Simulation summary

the aqueous cleavage of the Si-O bond of Si(OH)2-O in the ring Si(OH)2O(SiH2O)3 (a cluster model of SiO2) by OH⁻ with N(CH3)4⁺, 3 further explicit waters, etchant at 1 mol/L, its parts already together, associative path
functional: PBE0-D3(BJ)/SMD//B3LYP-D4
remark: this method missed its lab check
reactant-complex free energy at 25 °C, referenced to the free reactants: -22.4 kJ/mol
free energy of TS1 (Si–O formation with H transfer) relative to the isolated reactants at 25 °C: 35.8 kJ/mol
G(adduct intermediate) − G(separated reactants) at 25 °C: 4.0 kJ/mol
G<sub>rel</sub>(TS2) at 25 °C (Si–O bond rupture, isolated reactants = 0): 24.9 kJ/mol
product-complex free energy at 25 °C, referenced to the free reactants: -28.6 kJ/mol

3C-silicon carbide, Y<sub>Si</sub>, q = +1, S = 2/2, without phonon–carrier scattering, n<sub>def</sub> = 1×10²⁰ cm⁻³
functional: r²SCAN + T-matrix and Boltzmann transport
remark: this method missed its lab check on dopants that give free carriers; the defect's scattering is probably a little low; leaves out scattering by the defect's spin or reorientation
avg. phonon-defect relaxation rate 1/τ<sub>def</sub> (f = 2 THz): 3.6 ns⁻¹
avg. phonon-defect relaxation rate 1/τ<sub>def</sub> (f = 3 THz): 270 ns⁻¹
avg. phonon-defect relaxation rate 1/τ<sub>def</sub> (f = 4 THz): 520 ns⁻¹
avg. phonon-defect relaxation rate 1/τ<sub>def</sub> (f = 6 THz): 74 ns⁻¹
avg. phonon-defect relaxation rate 1/τ<sub>def</sub> (f = 8 THz): 110 ns⁻¹
avg. phonon-defect relaxation rate 1/τ<sub>def</sub> (f = 12 THz): 100 ns⁻¹

amorphous Ga-Zn-O with Ga:Zn = 1:2, Zn atom (bonded to 4 O and 1 H; to 4 O without the defect; 1.30 Å from the defect) at an O vacancy holding one H (charge -1; as H on metal; the missing O was bonded to 1 Ga and 2 Zn; nearest metals Zn at 1.3 Å, Zn at 2.0 Å, Ga at 2.7 Å, Ga at 3.2 Å and Ga at 3.4 Å)
functional: HSE06 on r²SCAN geometries
remark: such values missed their lab check; a learned potential made the glass; metals trap two of the electrons, and in HSE06 such forms are almost never as stable as charge +1
⁶⁷Zn C_Q: -8.6 MHz

HfZrO4 [Pc], Mg on Hf's site next to Si on Hf's site, polar orthorhombic phase, Hf and Zr in alternate (001) planes, charge -1, spin 1/2, about C1 symmetry, nucleus: Mg with 6 O at 2.02 to 2.42 Å, part of the defect, 5.24 Å from the atom with the most spin
functional: hybrid DFT (HSE06)
remark: this charge is never the stable one; the isotropic part lacks core polarization
isotropic part of the ²⁵Mg hyperfine tensor: 0.07 MHz
anisotropic ²⁵Mg hyperfine coupling constant b (A∥ = a + 2b): -0.04 MHz

gaseous SnCl(OEt), name: chloro(ethoxo)tin
functional: binary-encounter-Bethe (BEB) theory on Hartree-Fock orbitals with an ωB97M-V threshold
remark: this method missed its lab check
peak value of the total electron ionisation cross-section Q<sub>ion</sub>: 13.7 Å²

cubic Al<sub>8</sub>SbAs<sub>7</sub> [No. 216], Nb<sub>Al</sub>, ordered alloy, 16e Wyckoff site, 4-fold As coordination, average bond length 2.48 Å, chemical potentials of the pure elements
functional: r²SCAN with HSE06 band edges
remark: not checked against measurements
energy of defect formation with the Fermi level at the gap centre: 1.98 eV
favored charge state for the Fermi level at the gap center: 0.00 e

gaseous P(SiH3)3, name: tris(silyl)phosphine
functional: G0W0@ωB97X-D3(BJ)//ωB97X-D3(BJ)
remark: not checked against measurements
binding energy of occupied level 8, counted from the highest, with levels of like energy grouped: 20.6 eV

galena (lead(II) sulfide) [No. 225], W<sub>Pb</sub>
functional: r²SCAN+rVV10
Bader charge on W for defect charge state q = +4: 1.93 e
Bader charge on W for defect charge state q = +3: 1.81 e
Bader charge on W for defect charge state q = +2: 1.68 e